Simulation summary

Ac1 O6 Sc1 U1 (P-31c) by r2SCAN shifted to the HSE06 gap -> refractive index extrapolated to infinite wavelength 1.98, electronic contribution to the dielectric constant 3.92, RI at 589 nm 2.02, Δn (long-wavelength limit) 0.103, birefringence Δn at 589 nm 0.112, ν_d 31
C9H13CuIN9S3 (P-1) by r2SCAN+rVV10 -> second-order elastic constant C44 7.9 GPa, second-order elastic constant C55 4.8 GPa, second-order elastic constant C66 7.6 GPa, second-order elastic constant C14 -0.8 GPa, second-order elastic constant C15 -0.2 GPa, second-order elastic constant C16 -1.4 GPa
Ba2 La2 Mn1 O12 W2 (R-3m) by HSE06 -> largest absolute integrated magnetization in any Mn atomic sphere 4.12 μ_B
C3H2F3N3S (P2_1/c) by r2SCAN + spin-orbit coupling -> E_g (r2SCAN+SOC) 3.39 eV